Calculated properties

HSE06 predicts that a (100)-oriented Ag5La4Pd2 surface [No. 10] (d_slab = 14.8 Å) has a work function of 3.46 eV.

HSEsol predicts that a (010)-oriented CN3Nb2Ti2 surface [No. 12] (d_slab = 6.1 Å) has a work function of 3.49 eV.

r2SCAN predicts that the (100) surface of HfPtPd2 [I4/mmm] (4.0 Å film) has a work function of 4.46 eV.

r2SCAN predicts that a (0001) surface slab of CuZn6Zr2 (film thickness ~11 Å, plane indexed on the ordered lattice, Hg replacing the outermost Zn atoms) has a work function of 4.52 eV.